optB88-vdW//r2SCAN+rVV10 gives the reaction C4H3S* + H2 → thiophene + H* at a full inhibitor layer of thiophene (bound by thiophene → C4H3S* + ½ H2; 3.9 per nm²) on bare TiN(100) slab (surface cell area 1.78 nm²) (remark: r2SCAN+rVV10 missed its lab check on layers' densities and losses) an activation barrier (from the adsorbed state) of 0.70 eV, a transition-state energy (relative to the separated reactants) of 0.50 eV and a reaction energy (from the separated reactants to the adsorbed products) of -0.14 eV. transition-state theory on rev-vdW-DF2//r2SCAN+rVV10 gives the reaction [C6H5N]H* + Si(NCO)4 → [C6H5N]Si(NCO)3* + HNCO at a full inhibitor layer of aniline (bound by aniline → C6H6N* + ½ H2; 2.6 per nm²) on bare (110) face of molybdenum (1.54 nm² supercell, gas pressure 10 Pa) (remark: not checked against measurements; a higher saddle may lie on the way; no saddle was found; the products lie above the transition state; with estimated vibrations) a log10 of the net rate per site in s⁻¹, ignoring competing reactions (150 °C) of -10.4, a log10 of the net rate per site in s⁻¹, ignoring competing reactions (250 °C) of -9.6 and a log10 of the net rate per site in s⁻¹, ignoring competing reactions (350 °C) of -9.0. transition-state theory on optB88-vdW//r2SCAN+rVV10 predicts that pentakis(dimethylamido)tantalum adsorbed on disordered RuO2 layer on Ru(0001), with 3.8 OH per nm² (a model of ruthenium's native oxide) (surface cell area 1.57 nm²) (remark: not checked against measurements; its electronic state is in doubt; one patch of a glass that a learned potential made) has a Arrhenius activation energy of molecular desorption (250 °C) of 2.33 eV, a log10 of the rate constant of molecular desorption in s⁻¹ (150 °C) of -6.4, a log10 of the rate constant of molecular desorption in s⁻¹ (250 °C) of -1.1, a log10 of the rate constant of molecular desorption in s⁻¹ (350 °C) of 2.5 and a log10 of the rate constant of molecular desorption in s⁻¹ (450 °C) of 5.1. r2SCAN+rVV10 predicts that the reaction O-H* + RuO4 → O-RuO3(OH)* on hydroxylated hexagonal La2O3(0001) (10.0 OH/nm²) (surface cell area 1.20 nm²) (remark: this method missed its lab check on barriers; an electron probably moves on adsorption; its electronic state is in doubt; the slab has a lower form; the surface has many forms, and lower ones may exist) has an activation barrier (from the adsorbed state) of 0.54 eV. transition-state theory on HSE06-D3(BJ)//r2SCAN+rVV10 gives the reaction O-H* + MoCl5 → O-MoCl4* + HCl on OH-terminated wurtzite ZnO(0001) with a bridging hydroxyl density of 5.6 nm⁻² (1.08 nm² supercell, gas pressure 10 Pa) (remark: r2SCAN+rVV10 missed its lab check on sticking probabilities; a higher saddle may lie on the way; includes a rearrangement of the surface; the polar slab has an unscreened field; the saddle may be that of another motion; with estimated vibrations) a log10 of the net rate per site in s⁻¹, ignoring competing reactions (150 °C) of -6.9, a log10 of the net rate per site in s⁻¹, ignoring competing reactions (250 °C) of -3.0, a log10 of the net rate per site in s⁻¹, ignoring competing reactions (350 °C) of -0.4 and a log10 of the net rate per site in s⁻¹, ignoring competing reactions (450 °C) of 1.5. r2SCAN+rVV10 gives the reaction RuCpEt(CO)2 → C9H9O2Ru* + H* (by C-H scission; RuCpEt(CO)2 = dicarbonyl(cyclopentadienyl)(ethyl)ruthenium) on wurtzite-type CoO(0001) surface with a bridging OH coverage of 5.7 nm⁻² (model of the native oxide of Co) (surface cell area 1.40 nm²) (remark: not checked against measurements) a reaction energy (from the separated reactants to the adsorbed products) of -0.61 eV. optB88-vdW//r2SCAN+rVV10 predicts that the reaction Ta(NMe2)5 → Ta(NMe2)4* + NMe2* (Ta(NMe2)5 = pentakis(dimethylamido)tantalum) at a full inhibitor layer of aniline (bound by aniline → C6H6N* + ½ H2; 5.4 per nm²) on bare (111) face of copper (surface cell area 1.48 nm²) (remark: not checked against measurements; a product has no bond to the surface, and might desorb; a surface atom is drawn up, over an unknown barrier) has a reaction energy (from the separated reactants to the adsorbed products) of 1.28 eV. optB88-vdW//r2SCAN+rVV10 gives MoCl5 adsorbed on a full inhibitor layer of FC6H4NH2 (bound by FC6H4NH2 → C6H5NF* + ½ H2; 2.7 per nm²), less one molecule per cell, on bare (110) face of tungsten (surface cell area 1.48 nm²) (remark: not checked against measurements) a molecular adsorption energy (negative if bound) of -4.40 eV. rev-vdW-DF2//r2SCAN+rVV10 gives the reaction Si(OH)(OtBu)3 → Si(OH)(OtBu)2* + OtBu* (Si(OH)(OtBu)3 = tris(tert-butoxy)(hydroxy)silane) at a full inhibitor layer of butanethiol (bound by BuSH → C4H9S* + ½ H2; 5.7 per nm²) on bare (0001) face of ruthenium (surface cell area 1.57 nm²) (remark: not checked against measurements; a surface atom is drawn up, over an unknown barrier; from a constrained structure, not a true saddle) a transition-state energy (relative to the separated reactants) of 6.81 eV, an activation barrier (from the adsorbed state) of 7.45 eV and a shift of the transition-state energy by the inhibitor (inhibited less uninhibited surface, each at its best site) of 7.72 eV. r2SCAN+rVV10 predicts that MoO2Cl2 adsorbed on amorphous HfO2 surface with 6.7 F atoms per nm² (surface cell area 1.19 nm²) (remark: includes a rearrangement of the surface; one patch of a glass that a learned potential made; the slab has a lower form) has a change in the cell's dipole moment on adsorption (positive if its positive end points outward) of -0.53 e Å, a zero-point correction to the adsorption energy of 0.04 eV and a harmonic entropy of adsorption (250 °C, 1 bar) of -191 J/(mol K). transition-state theory on rev-vdW-DF2//r2SCAN+rVV10 gives the reaction Ru(tmm)(CO)3 → Ru(tmm)(CO)2* + CO (Ru(tmm)(CO)3 = tricarbonyl(trimethylenemethane)ruthenium) at a full inhibitor layer of 3-hexyne (bound by hexyne + H* → C6H11*; 2.7 per nm²) on a-MoO3 with 4.1 OH/nm² (Mo native oxide model) (1.46 nm² supercell, gas pressure 10 Pa) (remark: not checked against measurements; an unconfirmed saddle; one patch of a glass that a learned potential made; with estimated vibrations) a log10 of the reverse rate constant in s⁻¹ (250 °C) of 9.8. r2SCAN+rVV10 gives the reaction Co(C5H5)(CO)* + H2 → Co(C5H5)(CO)(H2) (which leaves the surface, with the co-reactant's H-H bond parted) on amorphous Si3N4 with 4.3 NH2 and 4.3 NH per nm², carrying the product of CoCp(CO)2 → Co(C5H5)(CO)* + CO (surface cell area 1.16 nm²) (remark: not checked against measurements; a lower path may exist; a spin crossing wasn't calculated; a structure isn't fully relaxed; its edge-sharing tetrahedra may be unusually reactive; its electronic state is in doubt; one patch of a glass that a learned potential made; the precursor's own reaction is doubtful; the slab has a lower form) an activation barrier (from the adsorbed state) of 0.97 eV and a transition-state energy (relative to the separated reactants) of 0.87 eV.